Computed values

BaAu3 in P63/mmc, no. 194 / PBE / mean atomic volume: 26.6 Å³ per atom
Fe2CoRh in Fm-3m, no. 225 / r2SCAN / ħω_p (minimum over directions): 6.46 eV / ωp (maximum over directions): 6.46 eV / RMS Fermi velocity vF,rms: 5.59 10⁵ m/s / ρ × λ: 8.8 10⁻¹⁶ Ω m² / resistivity × electron MFP, best axis: 8.8 10⁻¹⁶ Ω m² / ρ0λ along the worst transport axis: 8.8 10⁻¹⁶ Ω m²
MnPd2O6 in P2/m, no. 10 / r2SCAN+U / mean atomic volume: 10.9 Å³ per atom
Pb2VTcO6 in C2/m / r2SCAN+U / magnetic moment: 0.00 Bohr magnetons per atom
KAgF2 in I41/amd / HSE06 / calculated minimum direct band gap: 3.93 eV
NiF3 in R-3, no. 148, temperature: 800 / PET-OMat, by classical dynamics at 300 K / linear expansion coefficient α at 300 K from uMLIP molecular dynamics: 28.4 ppm/°C
ErNi4Cd in F-43m, no. 216 / PBE (remark: 4f moments left out) / magnetic moment: 0.00 Bohr magnetons per atom
Fr2CsBr5 in C2/m / r2SCAN+rVV10 / mean atomic volume: 39.1 Å³ per atom
Rb2S3 in Cmc21, no. 36 / HSE06 / calculated VBM–CBM gap: 2.39 eV
ZnB2S4 in I-4, no. 82 / r2SCANh / enthalpy of formation: -0.62 eV atom⁻¹
BaLa2O4 in P63/mmc, no. 194 / r2SCAN / calculated density: 6.38 g/cm3 / energy relative to competing phases: 27 meV atom⁻¹ / cohesive energy per atom: 6.44 eV atom⁻¹
BiHf2NbO8 in P1, no. 1 / HSE06 / calculated minimum direct band gap: 4.01 eV
Ag17Te2 in P-3, no. 147, treated as non-magnetic / r2SCAN+rVV10 / calculated VBM–CBM gap: 0.00 eV
YbFe4Al8 in I4/mmm, no. 139 / the free ion's multiplets / effective paramagnetic moment μ_eff of the isolated f-electron ion at 300 K: 4.5 Bohr magnetons
Rb2(N3)I in P4/mbm, no. 127 / HSE06 / calculated VBM–CBM gap: 5.32 eV
KMn2PS in I4mm, no. 107 / r2SCAN+rVV10 / enthalpy of formation: -0.96 eV atom⁻¹